DFT results

At the PBE+U level, Gd4PtGa12 [Im-3m] shows a net magnetization of 0.0 Bohr magnetons per atom. At the PBEsol level, CdCrO2 [Cmmm] shows a net magnetization of 0.1 Bohr magnetons per atom. According to PBE+U, Mn2Ir2O7 [Fd-3m] has a net magnetization of 0.8 Bohr magnetons per atom. According to r2SCAN, Sr3HfMn2O9 [P4mm] has a net magnetization of 0.0 Bohr magnetons per atom. According to LDA (VWN), VSnSe4 [P-3m1] has a net magnetization of 0.2 Bohr magnetons per atom. According to LAK, HfVTi2O8 [Cmm2] (+1% biaxial strain in the (100) plane, other dimensions held) has a net magnetization of 0.1 Bohr magnetons per atom. At the PBE level, CoAl [R-3m] (C2/m order) shows a net magnetization of 0.4 Bohr magnetons per atom. At the PBE level, RuCoNi2 [Cc] (+2.4% uniaxial strain along [100]) shows a net magnetization of 0.8 Bohr magnetons per atom. At the AM05 level, Hg2Mn2N [Cmmm] (on the lattice of Mg2Mn2N) shows a net magnetization of 0.0 Bohr magnetons per atom. According to LDA, WTi3O8 [C2/m] has a net magnetization of 0.0 Bohr magnetons per atom. At the PBE level, face-centered cubic Co shows a net magnetization of 1.7 Bohr magnetons per atom. Experimentally, it has a saturation moment per atom of 1.7 μB (fcc, bulk phase value). At the HSE06 level, Hf2NbTiO8 [I-42m] shows a net magnetization of 0.1 Bohr magnetons per atom.